Relaxed structures from a DFT study of Na on Ga's site at the threading edge (a-type) dislocation in GaN (P63mc)

They can include metastable forms and reference structures, such as a clean host or a free molecule. Learned potentials proposed many of the starting structures, and made any amorphous part.

The defect in the dipole's cell (Ga339N340Na), relaxed in r2SCAN:
680
Lattice="27.1054 0 -0.0001 1.511 27.6512 -0.0001 0 0 10.3674" pbc="T T T"
Ga 16.191 1.614 0.001
Ga 19.524 1.557 0
Ga 22.865 1.607 0
Ga 12.821 1.768 0.001
Ga 26.253 1.758 -0.001
Ga 2.558 1.935 -0.001
Ga 9.427 1.946 0
Ga 17.882 4.292 -0.001
Ga 4.124 4.736 0
Ga 7.867 4.753 0.001
Ga 19.524 7.01 0
Ga 16.333 7.072 0
Ga 17.973 9.8 0.005
Ga 21.077 9.767 0.003
Ga 24.169 9.849 0
Ga 14.91 9.941 0.004
Ga 11.895 10.132 0.003
Ga 19.521 12.531 0.006
Ga 22.584 12.561 0.001
Ga 16.497 12.686 0.006
Ga 13.501 12.896 0.005
Ga 10.526 13.126 0.003
Ga 7.513 13.29 -0.001
Ga 21.042 15.247 0.005
Ga 18.058 15.407 0.003
Ga 24.024 15.466 -0.001
Ga 15.081 15.662 0.009
Ga 12.08 15.865 0.007
Ga 9.045 16.018 0.004
Ga 5.966 16.059 0
Ga 22.427 18.081 0.008
Ga 16.738 18.415 0.016
Ga 13.703 18.607 0.008
Ga 10.623 18.749 0.005
Ga 4.371 18.798 -0.001
Ga 7.504 18.818 0.002
Ga 18.888 21.104 0.01
Ga 26.486 21.33 0
Ga 9.116 21.543 0.001
Ga 12.34 21.45 0.001
Ga 21.057 23.709 0.004
Ga 17.538 23.895 0.008
Ga 24.547 23.923 0.009
Ga 14.146 24.08 0.002
Ga 10.808 24.228 0.001
Ga 7.504 24.284 -0.001
Ga 19.353 26.497 0.002
Ga 22.728 26.502 -0.001
Ga 15.945 26.661 0.004
Ga 26.145 26.673 0.001
Ga 2.443 26.842 -0.001
Ga 12.555 26.839 0.002
Ga 9.176 26.991 -0.001
N 23.533 21.323 1.84
N 17.973 9.804 1.949
N 21.078 9.769 1.946
N 24.173 9.852 1.943
N 11.878 10.147 1.948
N 27.215 10.052 1.941
N 3.038 10.38 1.922
N 8.945 10.422 1.926
N 5.991 10.653 1.9
N 19.518 12.534 1.941
N 22.574 12.565 1.934
N 16.501 12.697 1.948
N 25.587 12.767 1.935
N 1.437 13.071 1.933
N 10.534 13.14 1.942
N 4.44 13.298 1.928
N 7.528 13.318 1.931
N 21.017 15.24 1.925
N 18.046 15.405 1.938
N 24.032 15.448 1.927
N 26.972 15.788 1.932
N 12.091 15.884 1.949
N 2.886 15.994 1.935
N 9.06 16.035 1.943
N 5.971 16.073 1.939
N 22.444 18.006 1.861
N 19.593 18.075 1.928
N 25.343 18.508 1.924
N 1.277 18.697 1.935
N 4.379 18.803 1.942
N 7.51 18.823 1.946
N 10.627 18.76 1.949
N 15.499 21.314 1.948
N 26.567 21.337 1.947
N 2.672 21.483 1.948
N 19.52 1.536 1.965
N 16.192 1.588 1.967
N 22.861 1.581 1.965
N 12.82 1.743 1.966
N 26.26 1.737 1.963
N 2.565 1.912 1.967
N 9.424 1.924 1.968
N 5.998 2.087 1.974
N 17.88 4.278 1.961
N 21.165 4.265 1.96
N 24.477 4.337 1.961
N 14.585 4.37 1.963
N 0.738 4.499 1.963
N 11.243 4.534 1.966
N 4.173 4.709 1.972
N 7.82 4.727 1.973
N 19.524 7.004 1.955
N 22.736 7.027 1.954
N 16.32 7.07 1.957
N 25.96 7.143 1.953
N 13.119 7.212 1.958
N 2.098 7.363 1.951
N 9.893 7.414 1.955
N 5.214 7.799 1.951
N 6.783 7.809 1.952
N 14.904 9.952 1.951
N 13.51 12.918 1.95
N 15.088 15.687 1.954
N 16.712 18.437 1.96
N 13.694 18.625 1.952
N 18.717 21.122 1.966
N 12.322 21.449 1.956
N 9.116 21.538 1.954
N 5.897 21.551 1.952
N 21.028 23.646 1.983
N 17.53 23.865 1.977
N 24.588 23.97 1.967
N 14.142 24.062 1.965
N 27.958 24.086 1.956
N 4.199 24.223 1.958
N 10.812 24.21 1.962
N 7.509 24.268 1.96
N 19.351 26.464 1.973
N 22.715 26.475 1.97
N 15.946 26.63 1.969
N 26.157 26.663 1.964
N 2.447 26.817 1.963
N 12.557 26.813 1.966
N 5.834 26.967 1.966
N 9.183 26.967 1.967
Na 21.944 20.043 2.365
Ga 17.852 0.677 2.593
Ga 21.194 0.682 2.592
Ga 14.475 0.825 2.594
Ga 24.597 0.84 2.593
Ga 0.893 1.002 2.593
Ga 11.085 1.004 2.595
Ga 4.31 1.17 2.591
Ga 7.681 1.172 2.591
Ga 16.217 3.438 2.593
Ga 19.521 3.383 2.593
Ga 22.834 3.426 2.592
Ga 12.881 3.586 2.593
Ga 26.193 3.571 2.592
Ga 2.487 3.752 2.596
Ga 9.499 3.769 2.597
Ga 5.996 3.966 2.597
Ga 17.908 6.12 2.594
Ga 21.137 6.106 2.593
Ga 14.683 6.214 2.594
Ga 24.378 6.177 2.592
Ga 0.534 6.335 2.59
Ga 11.448 6.376 2.593
Ga 3.822 6.533 2.592
Ga 8.175 6.554 2.594
Ga 19.52 8.841 2.597
Ga 16.398 8.909 2.599
Ga 22.654 8.864 2.595
Ga 25.762 8.979 2.594
Ga 13.321 9.055 2.599
Ga 1.704 9.188 2.595
Ga 10.291 9.247 2.598
Ga 4.612 9.557 2.589
Ga 7.379 9.572 2.59
Ga 17.974 11.631 2.601
Ga 21.061 11.595 2.595
Ga 24.138 11.684 2.591
Ga 14.941 11.793 2.599
Ga 27.156 11.895 2.589
Ga 11.944 11.998 2.596
Ga 3.007 12.203 2.589
Ga 8.972 12.243 2.593
Ga 5.987 12.41 2.591
Ga 19.508 14.339 2.604
Ga 22.585 14.383 2.582
Ga 16.491 14.522 2.601
Ga 25.588 14.603 2.584
Ga 13.522 14.765 2.598
Ga 1.434 14.906 2.585
Ga 10.528 14.971 2.595
Ga 4.444 15.103 2.591
Ga 7.505 15.123 2.594
Ga 21.078 17.027 2.592
Ga 18.042 17.188 2.601
Ga 23.983 17.299 2.561
Ga 15.128 17.528 2.605
Ga 26.913 17.632 2.578
Ga 12.115 17.72 2.597
Ga 2.85 17.818 2.587
Ga 5.947 17.894 2.591
Ga 9.05 17.859 2.594
Ga 16.936 20.273 2.59
Ga 24.992 20.336 2.553
Ga 13.854 20.456 2.593
Ga 28.201 20.52 2.578
Ga 4.298 20.63 2.585
Ga 10.691 20.59 2.591
Ga 7.501 20.652 2.589
Ga 19.197 22.94 2.613
Ga 22.964 22.953 2.582
Ga 15.768 23.137 2.595
Ga 26.311 23.156 2.571
Ga 2.557 23.311 2.583
Ga 12.434 23.283 2.591
Ga 5.862 23.384 2.588
Ga 9.143 23.372 2.59
Ga 21.042 25.554 2.589
Ga 17.609 25.717 2.592
Ga 24.49 25.769 2.596
Ga 14.208 25.899 2.594
Ga 27.888 25.914 2.589
Ga 4.168 26.062 2.589
Ga 7.506 26.111 2.59
Ga 10.837 26.053 2.592
Ga 19.528 19.687 2.803
N 17.911 6.126 4.548
N 21.13 6.114 4.546
N 14.708 6.215 4.547
N 24.352 6.182 4.544
N 0.452 6.325 4.54
N 11.533 6.364 4.543
N 3.565 6.491 4.521
N 8.438 6.51 4.523
N 19.516 8.839 4.541
N 16.401 8.902 4.542
N 22.646 8.86 4.538
N 13.339 9.041 4.541
N 25.745 8.968 4.534
N 1.665 9.168 4.53
N 10.333 9.224 4.535
N 4.54 9.541 4.501
N 7.454 9.557 4.503
N 17.965 11.624 4.539
N 21.057 11.588 4.534
N 24.142 11.67 4.529
N 14.936 11.78 4.541
N 27.16 11.881 4.529
N 11.942 11.979 4.54
N 3.004 12.195 4.521
N 8.979 12.237 4.526
N 5.99 12.374 4.511
N 19.494 14.337 4.533
N 22.586 14.363 4.516
N 16.49 14.522 4.539
N 25.59 14.595 4.523
N 13.517 14.747 4.543
N 1.442 14.892 4.525
N 10.523 14.96 4.536
N 4.452 15.086 4.525
N 7.5 15.106 4.529
N 21.019 17.004 4.511
N 18.078 17.238 4.529
N 23.974 17.288 4.5
N 15.149 17.518 4.548
N 26.911 17.614 4.521
N 12.122 17.711 4.544
N 2.85 17.809 4.531
N 5.947 17.888 4.535
N 9.05 17.85 4.539
N 17.149 20.247 4.542
N 24.905 20.311 4.526
N 28.168 20.523 4.538
N 4.29 20.636 4.542
N 10.707 20.591 4.548
N 7.503 20.656 4.545
N 26.294 23.176 4.544
N 2.553 23.331 4.548
N 5.862 23.401 4.549
N 17.847 0.701 4.56
N 21.198 0.707 4.559
N 14.473 0.85 4.558
N 24.59 0.861 4.557
N 0.891 1.031 4.557
N 11.087 1.026 4.559
N 4.316 1.204 4.562
N 7.678 1.202 4.562
N 19.52 3.399 4.554
N 22.832 3.446 4.553
N 16.217 3.454 4.554
N 12.889 3.601 4.555
N 26.183 3.589 4.553
N 2.474 3.767 4.56
N 9.513 3.779 4.562
N 5.999 4.026 4.573
N 20.223 19.869 4.581
N 21.755 19.88 4.633
N 13.913 20.452 4.552
N 19.212 22.942 4.581
N 22.859 22.982 4.559
N 15.789 23.128 4.564
N 12.443 23.293 4.556
N 9.147 23.386 4.552
N 21.033 25.59 4.566
N 17.607 25.742 4.56
N 24.472 25.773 4.563
N 14.211 25.918 4.559
N 27.885 25.942 4.554
N 4.172 26.091 4.555
N 7.507 26.132 4.555
N 10.836 26.076 4.558
Ga 4.885 7.718 5.086
Ga 7.111 7.731 5.087
Ga 23.164 21.132 5.147
Ga 16.19 1.614 5.185
Ga 19.524 1.558 5.184
Ga 22.865 1.607 5.183
Ga 12.82 1.768 5.185
Ga 26.253 1.758 5.184
Ga 2.558 1.935 5.183
Ga 9.427 1.946 5.184
Ga 5.996 2.12 5.181
Ga 17.882 4.293 5.183
Ga 21.165 4.281 5.183
Ga 14.592 4.384 5.182
Ga 24.47 4.355 5.18
Ga 0.715 4.511 5.178
Ga 11.262 4.544 5.179
Ga 4.124 4.736 5.184
Ga 7.867 4.753 5.185
Ga 19.524 7.011 5.184
Ga 22.723 7.034 5.182
Ga 16.333 7.072 5.184
Ga 25.915 7.147 5.179
Ga 13.166 7.209 5.181
Ga 1.949 7.355 5.179
Ga 10.042 7.401 5.181
Ga 17.973 9.799 5.19
Ga 21.077 9.768 5.187
Ga 24.169 9.85 5.184
Ga 14.909 9.941 5.189
Ga 27.197 10.047 5.182
Ga 11.894 10.131 5.187
Ga 3.013 10.38 5.177
Ga 8.968 10.418 5.18
Ga 5.99 10.578 5.167
Ga 19.52 12.53 5.193
Ga 22.583 12.562 5.184
Ga 16.495 12.685 5.192
Ga 25.59 12.768 5.179
Ga 13.5 12.896 5.189
Ga 1.442 13.063 5.178
Ga 10.525 13.126 5.186
Ga 4.45 13.27 5.18
Ga 7.513 13.29 5.183
Ga 21.042 15.242 5.189
Ga 18.052 15.404 5.2
Ga 24.016 15.473 5.169
Ga 15.078 15.661 5.195
Ga 26.974 15.775 5.174
Ga 12.079 15.865 5.191
Ga 2.89 15.979 5.18
Ga 9.045 16.018 5.188
Ga 5.965 16.06 5.183
Ga 19.643 18.046 5.248
Ga 22.406 18.136 5.154
Ga 16.73 18.409 5.208
Ga 25.308 18.486 5.16
Ga 13.7 18.606 5.196
Ga 1.257 18.687 5.177
Ga 10.622 18.749 5.19
Ga 4.369 18.798 5.182
Ga 7.503 18.818 5.185
Ga 18.828 21.148 5.244
Ga 15.573 21.293 5.195
Ga 26.475 21.331 5.16
Ga 2.642 21.488 5.177
Ga 9.116 21.543 5.185
Ga 12.339 21.45 5.188
Ga 5.886 21.558 5.181
Ga 21.054 23.715 5.193
Ga 17.532 23.908 5.198
Ga 24.55 23.923 5.182
Ga 14.144 24.08 5.189
Ga 27.942 24.099 5.178
Ga 4.192 24.241 5.18
Ga 10.808 24.228 5.185
Ga 7.504 24.284 5.183
Ga 19.352 26.499 5.186
Ga 22.727 26.504 5.185
Ga 15.944 26.664 5.188
Ga 26.146 26.673 5.187
Ga 2.443 26.842 5.183
Ga 12.554 26.839 5.186
Ga 5.834 26.992 5.182
Ga 9.175 26.991 5.183
N 19.522 1.534 7.149
N 22.86 1.578 7.149
N 12.819 1.745 7.15
N 26.256 1.73 7.148
N 17.881 4.278 7.145
N 21.166 4.264 7.144
N 24.476 4.336 7.144
N 14.585 4.371 7.147
N 0.736 4.497 7.147
N 11.243 4.535 7.149
N 19.524 7.007 7.139
N 22.736 7.029 7.138
N 16.321 7.072 7.141
N 25.959 7.144 7.137
N 13.12 7.213 7.142
N 2.097 7.362 7.135
N 9.893 7.414 7.138
N 5.213 7.799 7.135
N 6.782 7.809 7.136
N 17.976 9.811 7.134
N 21.078 9.774 7.13
N 24.172 9.856 7.127
N 14.905 9.954 7.135
N 11.878 10.147 7.132
N 27.213 10.054 7.124
N 3.037 10.38 7.106
N 8.944 10.421 7.11
N 5.99 10.653 7.084
N 19.524 12.553 7.126
N 22.573 12.576 7.119
N 16.503 12.703 7.132
N 25.582 12.773 7.118
N 13.51 12.918 7.134
N 1.436 13.07 7.117
N 10.534 13.139 7.125
N 4.439 13.297 7.111
N 7.528 13.318 7.114
N 21.034 15.282 7.106
N 18.047 15.427 7.131
N 24.02 15.465 7.101
N 15.085 15.686 7.138
N 26.972 15.786 7.115
N 12.089 15.883 7.132
N 2.885 15.994 7.119
N 9.059 16.035 7.126
N 5.97 16.072 7.123
N 19.57 18.112 7.133
N 22.484 18.118 7.085
N 16.698 18.441 7.143
N 25.361 18.499 7.098
N 13.688 18.622 7.137
N 1.281 18.698 7.118
N 4.381 18.804 7.125
N 7.51 18.823 7.13
N 10.625 18.759 7.133
N 23.457 21.18 7.094
N 15.501 21.297 7.143
N 26.576 21.346 7.113
N 12.32 21.448 7.14
N 2.675 21.485 7.13
N 9.116 21.538 7.138
N 5.898 21.552 7.135
N 24.563 23.909 7.144
N 14.141 24.061 7.149
N 27.956 24.084 7.14
N 4.199 24.224 7.141
N 10.811 24.21 7.146
N 7.509 24.268 7.144
N 26.146 26.643 7.149
N 2.446 26.815 7.146
N 12.557 26.813 7.15
N 5.834 26.967 7.149
N 16.192 1.589 7.151
N 2.564 1.911 7.15
N 9.424 1.924 7.152
N 5.998 2.087 7.158
N 4.172 4.708 7.156
N 7.82 4.727 7.157
N 18.59 21.156 7.152
N 21.023 23.647 7.165
N 17.519 23.887 7.161
N 19.35 26.466 7.156
N 22.715 26.466 7.155
N 15.943 26.637 7.152
N 9.182 26.967 7.151
Ga 19.933 19.941 7.71
Ga 22.162 19.94 7.681
Ga 25.078 20.315 7.746
Ga 17.853 0.678 7.777
Ga 21.196 0.676 7.776
Ga 14.473 0.828 7.778
Ga 24.59 0.828 7.777
Ga 0.891 1 7.777
Ga 11.085 1.004 7.778
Ga 4.309 1.17 7.774
Ga 7.681 1.172 7.775
Ga 16.217 3.439 7.777
Ga 19.522 3.382 7.777
Ga 22.834 3.424 7.776
Ga 12.881 3.588 7.777
Ga 26.19 3.567 7.776
Ga 2.486 3.752 7.78
Ga 9.499 3.769 7.781
Ga 5.996 3.966 7.781
Ga 17.909 6.121 7.778
Ga 21.138 6.106 7.777
Ga 14.684 6.215 7.778
Ga 24.378 6.177 7.775
Ga 0.533 6.334 7.774
Ga 11.448 6.377 7.776
Ga 3.821 6.533 7.775
Ga 8.174 6.554 7.778
Ga 19.521 8.844 7.781
Ga 16.4 8.912 7.783
Ga 22.653 8.866 7.778
Ga 25.761 8.981 7.778
Ga 13.322 9.056 7.782
Ga 1.703 9.189 7.778
Ga 10.291 9.247 7.782
Ga 4.611 9.556 7.772
Ga 7.378 9.572 7.773
Ga 17.979 11.641 7.784
Ga 21.061 11.602 7.779
Ga 24.135 11.688 7.775
Ga 14.943 11.796 7.783
Ga 27.153 11.898 7.772
Ga 11.944 11.998 7.78
Ga 3.006 12.202 7.773
Ga 8.972 12.243 7.777
Ga 5.987 12.41 7.774
Ga 19.516 14.367 7.783
Ga 22.581 14.394 7.773
Ga 16.497 14.532 7.784
Ga 25.582 14.608 7.766
Ga 13.522 14.764 7.782
Ga 1.434 14.904 7.77
Ga 10.527 14.971 7.779
Ga 4.443 15.102 7.775
Ga 7.505 15.123 7.777
Ga 21.052 17.078 7.763
Ga 18.057 17.239 7.797
Ga 24.018 17.286 7.751
Ga 15.129 17.53 7.786
Ga 26.929 17.625 7.764
Ga 12.113 17.719 7.781
Ga 2.854 17.818 7.771
Ga 5.948 17.894 7.775
Ga 9.05 17.858 7.778
Ga 16.987 20.261 7.797
Ga 13.859 20.454 7.775
Ga 28.212 20.522 7.762
Ga 4.301 20.631 7.769
Ga 10.691 20.59 7.775
Ga 7.501 20.652 7.773
Ga 19.174 22.927 7.792
Ga 22.917 22.933 7.765
Ga 15.769 23.126 7.773
Ga 26.316 23.154 7.764
Ga 2.558 23.311 7.767
Ga 12.435 23.281 7.775
Ga 5.862 23.384 7.771
Ga 9.143 23.372 7.774
Ga 21.037 25.551 7.775
Ga 17.604 25.725 7.78
Ga 24.478 25.734 7.775
Ga 14.208 25.898 7.777
Ga 27.887 25.912 7.773
Ga 4.167 26.062 7.773
Ga 7.506 26.111 7.774
Ga 10.837 26.052 7.775
N 17.847 0.7 9.744
N 21.198 0.706 9.743
N 14.473 0.849 9.742
N 24.59 0.861 9.739
N 0.891 1.031 9.741
N 11.087 1.027 9.743
N 4.316 1.204 9.745
N 7.678 1.203 9.746
N 19.52 3.399 9.737
N 22.832 3.446 9.736
N 16.217 3.454 9.738
N 12.889 3.601 9.739
N 26.182 3.589 9.736
N 2.474 3.766 9.744
N 9.514 3.779 9.745
N 17.911 6.126 9.731
N 21.13 6.113 9.73
N 14.708 6.215 9.73
N 24.352 6.182 9.728
N 0.452 6.325 9.724
N 11.533 6.363 9.727
N 3.565 6.491 9.704
N 8.438 6.51 9.707
N 19.516 8.839 9.725
N 16.401 8.902 9.725
N 22.646 8.86 9.721
N 13.34 9.041 9.724
N 25.745 8.968 9.718
N 1.666 9.168 9.713
N 10.333 9.224 9.719
N 4.541 9.541 9.684
N 7.455 9.557 9.686
N 17.966 11.624 9.722
N 21.057 11.588 9.717
N 24.143 11.669 9.712
N 14.936 11.781 9.725
N 27.161 11.88 9.712
N 11.942 11.979 9.724
N 3.005 12.195 9.704
N 8.979 12.237 9.709
N 5.99 12.374 9.695
N 19.499 14.336 9.711
N 22.59 14.364 9.704
N 16.492 14.523 9.723
N 25.593 14.591 9.704
N 13.518 14.748 9.727
N 1.444 14.89 9.709
N 10.524 14.96 9.72
N 4.453 15.085 9.709
N 7.501 15.106 9.713
N 21.028 16.998 9.668
N 18.087 17.242 9.728
N 24 17.274 9.672
N 15.153 17.519 9.733
N 26.919 17.611 9.707
N 12.123 17.711 9.728
N 2.854 17.809 9.714
N 5.948 17.888 9.719
N 9.051 17.85 9.723
N 24.944 20.298 9.694
N 13.911 20.452 9.737
N 28.174 20.524 9.721
N 4.292 20.636 9.725
N 10.707 20.591 9.732
N 7.503 20.656 9.729
N 22.856 22.987 9.72
N 15.788 23.132 9.744
N 26.295 23.172 9.733
N 2.554 23.332 9.731
N 12.443 23.293 9.74
N 5.863 23.401 9.733
N 9.147 23.386 9.736
N 17.609 25.737 9.749
N 24.473 25.769 9.739
N 14.211 25.918 9.743
N 27.885 25.942 9.737
N 4.172 26.091 9.738
N 7.508 26.133 9.739
N 10.836 26.076 9.742
N 5.999 4.026 9.757
N 20.263 19.855 9.762
N 21.831 19.865 9.753
N 17.147 20.253 9.76
N 19.214 22.932 9.766
N 21.033 25.588 9.752
Ga 4.886 7.717 10.269
Ga 7.112 7.731 10.271
Ga 5.996 2.12 10.364
Ga 21.165 4.281 10.366
Ga 14.592 4.384 10.365
Ga 24.47 4.355 10.364
Ga 0.715 4.511 10.361
Ga 11.263 4.544 10.362
Ga 22.723 7.034 10.365
Ga 25.915 7.146 10.362
Ga 13.166 7.209 10.365
Ga 1.949 7.354 10.362
Ga 10.042 7.401 10.365
Ga 27.197 10.046 10.366
Ga 3.014 10.379 10.361
Ga 8.969 10.418 10.364
Ga 5.99 10.578 10.351
Ga 25.591 12.766 10.363
Ga 1.443 13.062 10.362
Ga 4.451 13.27 10.364
Ga 26.976 15.772 10.359
Ga 2.891 15.978 10.364
Ga 19.667 18.091 10.357
Ga 25.317 18.479 10.358
Ga 1.261 18.688 10.363
Ga 23.245 21.16 10.366
Ga 15.578 21.295 10.359
Ga 2.646 21.488 10.363
Ga 5.887 21.558 10.366
Ga 27.943 24.1 10.364
Ga 4.193 24.242 10.364
Ga 5.834 26.992 10.366
